First-principles data

Si DB with Si_2O backbonding near the HfSiO4/Si(001) interface, 0.6 Å into the Si from interface 2, the lower (001) face of Si against HfSiO4, total charge 0, reaction: Si-H + HF → Si-F + H2 | r2SCAN (remark: one path at one site in one model; an end point may not be fully relaxed; not checked against measurements) | initial-state energy relative to the isolated neutral passivated site and gas-phase HF -0.30 eV | relative energy of the final state (zero = neutral passivated site alone + HF gas) -1.09 eV | reaction energy ΔE_r with non-interacting reactants and non-interacting products -1.26 eV